Computed values

crystal	system	theory	remark	X-ray absorption cross-section σ at O K-edge peak 1 of 3 [Mb]	cross section at the 2nd of 3 maxima in the O K-edge NEXAFS [Mb]	oxygen K-edge X-ray absorption cross section at peak 3 of 3 [Mb]
a-InGaZnO4 at a low density of 4.75 g/cm³	O atom (neighbours Ga at 1.85 Å (which has 4 O), In at 2.13 Å (5 O), In at 2.14 Å (5 O)), defect-free, melt-quenched sample 1, broadened by 1 eV, energy scale aligned to the experimental peak of ZnO	r2SCAN with half a core hole	not checked against measurements; a learned potential made the glass	1.16	0.69	0.77